Calculated properties

[r²SCAN+rVV10] free-standing (111) slab of cubic (Fm-3m) HfO2 with 5 cation layers, at +1.5% biaxial strain, bare, held to its symmetry (remark: not checked against measurements; keeps its phase only while its symmetry is held; the k-mesh can miss a band edge): electron affinity (EA) based on the bulk conduction band edge, averaged over the top and bottom surfaces = 2.80 eV
[r²SCAN+rVV10] vacuum-separated Hf0.5Zr0.5O2 (100) slab containing 8 cation planes and constructed from the tetragonal structure (space group P42/nmc), 2 H2O adsorbed on each side of the slab per 37 Å² cell, Hf and Zr on alternating planes, indexed to a 3.6 × 3.6 × 5.2 Å bulk cell (remark: not checked against measurements; sensitive to the arrangement of H; the k-mesh can miss a band edge): electron affinity (EA) based on the bulk conduction band edge, averaged over the top and bottom surfaces = 0.80 eV
[r²SCAN+rVV10] vacuum-separated ZrO2 (100) slab containing 10 cation planes and constructed from the tetragonal structure (space group P42/nmc), indices based on a 3.6 × 3.6 × 5.2 Å unit cell, bare surfaces (remark: not checked against measurements; it may have no barrier to the lower form; only metastable; the k-mesh can miss a band edge): electron affinity (EA) based on the bulk conduction band edge, averaged over the top and bottom surfaces = 2.42 eV